DFT-r2SCAN run on cubic elemental silicon (Si) (Fd-3m), cleavage along a (111) plane doped with P at Si sites, 7.8 P per nm² or 1 per primitive cell of the plane, neutral cell, cut between atomic planes 2.36 Å apart (remark: not checked against measurements) finished: change in the rigid work of separation per P atom (from the pure crystal's) = -1.40 eV, peak traction (in rigid separation) = 17.7 GPa, relative change in the peak traction (from the pure crystal's) = -20.6 %